Calculated properties

Cr$_{2}$AlC MAX phase | DFT-PBEsol | formation energy from the elements: -0.23 eV per atom
LaBiOTe$_{2}$ in P4/nmm | DFT-HSE06 | theoretical band-gap energy: 0.94 eV
Lu$_{3}$Ga$_{5}$O$_{12}$ garnet, cobalt interstitial defect | r2SCAN, against HSE06's band edges | donor CTL below the CB minimum: 1.56 eV | trap depth of the deepest defect level, relative to the nearest band edge: 1.58 eV
rock-salt ScN in Fm$\bar{3}$m | DD-RSH-CAM | theoretical E$_{g}$^dir − E$_{g}$ (DD-RSH-CAM): 1.07 eV
petedunnite (CaZnSi$_{2}$O$_{6}$) | DFT-r2SCAN | shallow-donor binding energy in the hydrogenic effective-mass approximation: 97.7 meV | effective Bohr radius of a hydrogenic donor: 8.2 angstrom | static relative permittivity ε$_{r}$ screening a point charge: 9.2
Ca2GeO4 in Pnma, (010) surface | DFT-r2SCAN | surface energy γ: 1.13 J/m2
Ta$_{4}$NbC$_{4}$ in I4/m, (001) face | DFT-r2SCAN (remark: on (001), O next to Ta, H to Nb and Ta) | dissociative chemisorption energy of H$_{2}$O with fragments on neighbouring sites at the r²SCAN level: -1.65 eV
Mg$_{8}$Cd$_{15}$SiS$_{24}$ in P1 | r2SCANh | V/N: 24.3 Å3/atom
Sc$_{3}$Bi$_{2}$Te in P$\bar{6}$2m | the RPA on formation and cohesion (on r2SCAN's orbitals) | RPA-calculated E$_{form}$: -0.99 eV per atom | RPA cohesive energy: 4.17 eV per atom
Ag$_{2}$InGaTe$_{2}$Se$_{2}$ in C2 | the study of doping limits (r2SCAN+rVV10, against HSE06's band edges) | CBM energy minus n-type Fermi-level pinning energy: 0.262 eV | p-type doping limit relative to the valence band maximum: 0.10 eV
BiGeTe$_{3}$ in P$\bar{3}$1m | vdW-DF-cx | V/N: 32.8 Å3/atom
FeIrO$_{4}$ in I4$_{1}$md | DFT-r2SCAN | formation energy from the elements: -1.18 eV per atom
Y$_{2}$WO$_{6}$ in P2$_{1}$2$_{1}$2$_{1}$ | DFT-r2SCAN | formation energy from the elements: -3.30 eV per atom; vs observed: Y2WO6 (P2/c): formation enthalpy -2929 kJ/mol
InGaO$_{2}$ in R$\bar{3}$m | DFT-r2SCAN | elongation of the equilibrium morphology: 1 | degree of flatness of the equilibrium particle shape: 1.88 | percentage area of the main crystallographic form in the equilibrium habit: 33 % | mean specific surface energy of the Wulff polyhedron: 0.84 J/m2 | 5 nm particle formation energy: -1.551 eV per atom | ECS sphericity: 0.865
Ti8O13 in R-3 | r2SCAN+rVV10 | modulus of rigidity: 83 GPa | elastic modulus: 217 GPa
Zn$_{4}$TeSe$_{3}$ in R3m, gallium dopant on a zinc site | a hydrogen-like model (on r2SCAN+rVV10's band mass) (remark: a hydrogen-like estimate) | HSE06 donor ionization energy: 0.02 eV | HSE06 depth of the defect's deepest level from the nearer band edge: 0.02 eV